Formula, Symmetry, System, Method, Remark, Result
the aqueous equilibrium [GeF2(OH)2(H2O)2] + HF ⇌ [GeF3(OH)(H2O)2] + H2O, -, -, PBE0-D3(BJ)/SMD//B3LYP-D4 with no outer waters, "not checked against measurements, and ωB97M-V/SMD's mean absolute error on binding constants is 8.1 log units", log10 of the equilibrium constant at 25 °C 6.2
otherwise H-saturated Si(110) surface, -, "band of the Si-H stretch of SiH bonded to three Si (2 modes per cell) at the reacting site before the step SiH3* → SiH* + H2(g) (at two bonded surface atoms (Si-SiH3 and Si-H)), simulation cell of 1.3 nm²", r2SCAN+rVV10, -, mean length of the stretching bonds 1.494 Å; Cartesian force constant between the bond's two atoms (along the bond) 15.8 eV/Å²
a-InGaZnO (In:Ga:Zn = 1:3:2), -, "O atom (bonded to 2 Ga and 1 Zn; 2.80 Å from the defect) at an O vacancy holding one H (charge -1; as H on metal; the missing O was bonded to 1 In and 2 Ga; nearest metals Ga at 1.8 Å, Ga at 2.0 Å, Ga at 2.8 Å, In at 3.0 Å and Zn at 3.3 Å)", LAK on r2SCAN geometries, "such values missed their lab check; a learned potential made the glass; metals trap two of the electrons, and in HSE06 such forms are almost never as stable as charge +1; includes a lasting rearrangement of the glass", quadrupole coupling C_Q of ¹⁷O 3.74 MHz
the reaction cyclo[C(CH2CH3)(O)CHCHCHCHCH]* → PhEt* + O* on Mo(110), -, PhEt: ethylbenzene, optB88-vdW//rev-vdW-DF2, the same calculation in rev-vdW-DF2 missed its lab check, activation barrier from the adsorbed reactant 0.11 eV
low-density amorphous structure of InGaZnO4 at 5.24 grams per cubic centimetre, -, "O atom (neighbours Ga at 1.87 Å (which has 4 O), In at 2.06 Å (4 O), Zn at 2.14 Å (4 O); 2.46 Å from the defect) at an O vacancy (charge +2; the missing O was bonded to 2 Ga and 1 Zn; nearest metals Zn at 1.7 Å, Ga at 2.6 Å, Ga at 2.8 Å, Ga at 3.6 Å and Ga at 3.7 Å)", r2SCAN with half a core hole, such values missed their lab check; a learned potential made the glass; includes a lasting rearrangement of the glass, shift of the onset of the O K-edge absorption (relative to the same atom without the defect) -0.07 eV; shift of the centroid of the O K-edge absorption (relative to the same atom without the defect) -0.64 eV
densified a-SiO2, -, "one Ne atom, at the minimum-energy site of one simulation cell, centre 2.63 Å from the closest atom of the guest-free glass, closest contact Ne···O = 2.71 Å", r2SCAN+rVV10, not checked against measurements; the glass is a bond-switching model, "solution energy (from the free gas, negative if bound) -0.08 eV; zero-point correction to the solution energy 0.02 eV"
H2S(ads) on surface-fluorinated α-phase Al2O3(0001) with 15.3 bridging F per 100 Å², -, molecularly adsorbed at 0.73 per nm², r2SCAN+rVV10, -, net Bader charge on the adsorbate 0.01 e; vacuum level shift on adsorption -0.01 eV
CH3CH2OH* → CH2CH2OH* + H* on Rh(111) precovered with 9.9 CO/nm², -, A = 1.01 nm², optB88-vdW//rev-vdW-DF2, the same calculation in rev-vdW-DF2 missed its lab check on clean surfaces' barriers, "activation barrier from the adsorbed reactant 1.17 eV; reverse activation barrier from the separately adsorbed products 0.48 eV; energy of the transition state less that on the clean surface, both relative to the gas 0.39 eV"
bare Ru(0001), -, "reaction Ru(tmm)(CO)3 → Ru(tmm)(CO)2* + CO* (Ru(tmm)(CO)3 = tricarbonyl(trimethylenemethane)ruthenium) at a full inhibitor layer of trichloro(propyl)silane (bound by Si(nPr)Cl3 → SiC3H7Cl* + 2 Cl*; 1.3 per nm²), less one molecule per cell,, 1.57 nm² cell, gas at 10 Pa", transition-state theory on optB88-vdW//r2SCAN+rVV10, "not checked against measurements; the inhibitors move aside, over an unknown barrier; with estimated vibrations", "log10 of the reverse rate constant in s⁻¹ (250 °C) 10.9; log10 of the forward rate per site in s⁻¹, ignoring the reverse reaction (250 °C) 4.2"
gas-phase reaction HCl + cyclo[OSiH2OSiH2] → HOSiH2OSiH2Cl, -, second reactant: a molecular model of a siloxane ring of two Si; surface modeled: silica, ωB97X-D3(BJ), -, "H-Cl distance (broken bond, in the product) 2.95 Å; H-Cl Mayer bond order (broken bond, in the product) 0.00; H-O distance (new bond in the product) 0.96 Å; H-O Mayer bond order (new bond in the product) 0.93; Si-Cl distance (new bond in the product) 2.07 Å; Si-Cl Mayer bond order (new bond in the product) 1.09"
a 2-atom W cluster on monolayer WSe2, -, -, r2SCAN+rVV10, "this method missed its lab check; reactions weren't searched for, so a lower one may exist", "energy of a form that breaks surface bonds, relative to the lowest intact form -4.50 eV"
wurtzite AlN(0001) film sandwiched between Ti-terminated TiN(111) electrodes under short-circuit conditions, -, "10 cation layers thick, rock-salt TiN strained to match the film, abrupt interfaces, single domain", r2SCAN+rVV10, not checked against measurements, lower principal strain of the electrode to fit the film (positive if tensile) 3.9 %; higher principal strain of the electrode to fit the film (positive if tensile) 3.9 %
interstitial O atom at the Ti(0001)/CoSi2(111) coincidence interface with Si termination on the CoSi2 side, -, "areal solute density 1/0.86 nm⁻², commensurate 7:12 surface cells, θ = 10.9°, ε(Ti) = -2.2%, -2.2%", DFT (r2SCAN), "not checked against measurements; an idealized interface, with no sites tried inside the Ti; the partner has distorted; the fracture surfaces are metastable; the host has moments that may be an artifact; the interface was relaxed in a higher electronic state; the conductor would break within itself first", free-surface segregation energy from an interstitial site in bulk CoSi2 (negative if bound) (solute on the Ti fracture surface) -5.01 eV
amorphous HfO2 surface with an OH density of 6.7 nm⁻², -, "reaction O-H* + Hf(NMe2)4 → O-Hf(NMe2)3* + HNMe2 (Hf(NMe2)4 = tetrakis(dimethylamido)hafnium) at a full inhibitor layer of chlorotrimethylsilane (bound by SiMe3Cl + H* → SiC3H9* + HCl; 2.5 per nm²), less one molecule per cell,, supercell area of 1.19 nm²", optB88-vdW//r2SCAN+rVV10, not checked against measurements; one patch of a glass that a learned potential made, reaction energy (from the separated reactants to the adsorbed products) -1.71 eV; reaction energy (from the separated reactants to the separated products) -1.54 eV
TiC, No. 225, Ag(i), RPBE on r2SCAN geometries, not checked against measurements; it pushes an atom of C off its site, solution energy (against bulk Ag) 7.40 eV
the gas-phase dissociative ionization e⁻ + WCl2Br3 → WCl2Br2⁺ + Br + 2 e⁻, -, -, PBE0-D3(BJ)//ωB97X-D3(BJ), not checked against measurements, thermochemical threshold energy at 0 K 10.04 eV
"the aqueous cleavage of the Si-N bond of SiH-NH at a corner of the cage Si4(NH)6, whose other corners bear H (a cluster model of silicon nitride) by HF with H3O⁺", -, "3 further explicit waters, etchant at 1 mol/L, its parts already together, associative path", ωB97M-V/SMD//B3LYP-D4, this method missed its lab check; in ωB97M-V/SMD the path only runs downhill; ωB97M-V's Si-N barriers are far below those from measured etch rates, "Gibbs energy barrier at 25 °C (largest rise from the reactants or any minimum reached first) 0.0 kJ/mol; log10 of the Eyring rate per bond in s⁻¹ (25 °C, 1 mol/L of preassociated etchant) 12.8"
the reaction Ir(Me-amd)* + O* → Ir* + CH3NC(CH3)(O)NCH3* on Ir(111), -, "Me-amd: N,N'-dimethylacetamidinate", optB88-vdW//rev-vdW-DF2, this method puts whole depositions too far uphill, reaction energy (each species adsorbed separately) 1.20 eV
α-AlF3(01-12) at its fivefold site, -, "reaction Al(NMe2)2* + F* + HNMe2(g) → Al(NMe2)3* + HF(g) at a top Al atom (originally bonded to 5 F), 1.92 nm² cell", HSE06-D3(BJ)//r2SCAN+rVV10, not checked against measurements; a state may be metastable, reaction energy of the ligand's uptake 1.26 eV
bare W(110) slab, -, "reaction Hf(NMe2)4 → C8H23HfN4* + H* (by C-H scission; Hf(NMe2)4 = tetrakis(dimethylamido)hafnium) at a full inhibitor layer of acetylacetone (enol) (bound by Hacac → C5H7O2* + ½ H2; 2.7 per nm²), surface cell area 1.48 nm², p = 10 Pa", transition-state theory on optB88-vdW//r2SCAN+rVV10, "not checked against measurements; a product has no bond to the surface, and might desorb; an unconfirmed saddle; with estimated vibrations", log10 of the reverse rate constant in s⁻¹ (250 °C) 3.8
wurtzite GaN, -, "F(i)-V(Ga) complex, charge -1, spin 1/2, about C1 symmetry, nucleus: Ga with 4 N at 1.92 to 1.96 Å, 1.92 Å from the atom with the most spin", PBEsol on HSE06 geometries, the isotropic part lacks core polarization, isotropic ⁶⁹Ga hyperfine coupling a -77.1 MHz; axial ⁶⁹Ga hyperfine coupling b (A∥ = a + 2b) 1.19 MHz
amorphous In2O3 (a-In2O3), -, "In atom (bonded to 6 O at 2.08 to 2.31 Å), pristine structure from quench run 1", DFT (r2SCAN), "such values missed their lab check, which had only other elements; a learned potential made the glass", quadrupole coupling C_Q of ¹¹⁵In 237 MHz; field-gradient asymmetry η 0.38
surface decomposition of SiHF3* to SiHF2* + F* on the Si termination of TiSi2(111) in the C54 phase, -, -, harmonic transition-state theory on RPBE//rev-vdW-DF2, "a pose with a barely broken bond is lower; a lower path, on which other bonds change too, may exist", log10 of the forward rate constant in s⁻¹ (200 °C) -3.1; log10 of the forward rate constant in s⁻¹ (300 °C) -0.5; log10 of the forward rate constant in s⁻¹ (400 °C) 1.4
CaPtGe2, No. 71, r2SCAN-optimized geometry with lattice parameters a < b < c, DFT (r2SCAN), -, "product ρλ of resistivity and mean free path (constant mean free path, along a) 14.6 ×10⁻¹⁶ Ω m²; product ρλ of resistivity and mean free path (constant mean free path, along b) 39.7 ×10⁻¹⁶ Ω m²; product ρλ of resistivity and mean free path (constant mean free path, along c) 26.2 ×10⁻¹⁶ Ω m²; product ρλ of resistivity and mean free path (constant mean free path, from the conductivity's mean over directions) 22.8 ×10⁻¹⁶ Ω m²"
diamond-cubic Ge, -, Zn(i), DFT (r2SCAN), -, "distance from the Zn atom to its nearest neighbour, Ge (charge +2) 2.55 Å"
neutral F loss channel in DEA to gaseous CH2FCHF leaving CH2FCH⁻ as a loosely bound complex, -, "parent molecule: 1,2-difluoroethyl radical", ωB97M-V//ωB97X-D3(BJ), not checked against measurements, thermochemical threshold energy at 0 K 3.24 eV
Ti(CH3)Cl2(ads) → Ti(CH3)Cl(ads) + Cl(ads) on Al-terminated Al3Ti(110), -, -, harmonic transition-state theory on optB88-vdW//rev-vdW-DF2, the same calculation in rev-vdW-DF2 missed its lab check on barriers; no saddle was found on the path, "log10 of the forward rate constant in s⁻¹ (200 °C) 9.7; log10 of the forward rate constant in s⁻¹ (300 °C) 10.5; log10 of the forward rate constant in s⁻¹ (400 °C) 11.0; log10 of the backward rate constant in s⁻¹ (300 °C, per site at unit coverages) 13.1"
monoclinic ZrO2, P21/c, "Cl on O's site, charge +2, spin 1/2, on the O site with 3 Zr at a mean 2.09 Å, about C1 symmetry, nucleus: O with 3 Zr at 2.15 to 2.33 Å and 1 Cl at 2.40 Å, with the most spin", DD-PBE0 on HSE06 geometries, this charge is never the stable one, isotropic ¹⁷O hyperfine coupling a -42.3 MHz; axial ¹⁷O hyperfine coupling b (A∥ = a + 2b) -111 MHz; quadrupole coupling eQVzz/h of ¹⁷O -12.0 MHz; net spin on the atom (in its Voronoi cell) 0.709 electrons
solid Co(tBu-dad)2, -, "crystal of discrete molecules, P212121, 4 f.u. per primitive cell", rev-vdW-DF2, -, mean Co-N bond length 1.887 Å; shortest intermolecular H-H contact 2.22 Å; shortest intermolecular C-H contact 2.81 Å; shortest intermolecular C-C contact 3.74 Å
organosilicate glass (SiCOH) with 25% of its bridges as Si-CH2-Si (Si32C16O48H32 model), -, one Ne atom, rev-vdW-DF2 on r2SCAN+rVV10 geometries, not checked against measurements; the glass is a bond-switching model, "barrier to permeation (highest point of the easiest path through the glass, relative to the free gas, median over 5 cells) 0.33 eV; barrier to diffusion (highest point of the easiest path through the glass, relative to the lowest site, median over 5 cells) 0.41 eV"
"monoclinic Hf0.5Zr0.5O2 (P21/c) alloyed with La and Ta at 6.25% and 6.25% of the metal sites, respectively", -, "lattice-matched to the polar phase's (001) plane under 0% biaxial strain, own minimum-energy orientation, cation disorder from a single Hf14Zr14La2Ta2O64 SQS", DFT (r2SCAN), not checked against measurements, "mean static permittivity (at fixed strain) 20.6; static permittivity normal to the film (at fixed strain, with its long axis along the film's normal and its twofold axis in the film's plane) 17.0; mean optical permittivity 4.77; lowest principal static permittivity (at fixed strain) 16.7; middle principal static permittivity (at fixed strain) 22.3; highest principal static permittivity (at fixed strain) 22.9"
a-InGaZnO (In:Ga:Zn = 5:1:3), -, "In atom (bonded to 5 O; 2.66 Å from the defect) at an O vacancy holding one H (charge +1; as H on metal; the missing O was bonded to 3 In and 1 Zn; nearest metals In at 2.0 Å, In at 2.2 Å, Zn at 2.2 Å, In at 2.7 Å and In at 3.5 Å)", DFT (r2SCAN), "not checked against measurements; a learned potential made the glass; without the cell's charged background, about 0.2 eV higher per unit of positive charge; with the core hole its sign may differ", initial-state In 1s binding-energy shift (relative to its element's mean in the defect-free film) 0.39 eV; initial-state In 1s binding-energy shift (relative to the same atom without the defect) 0.17 eV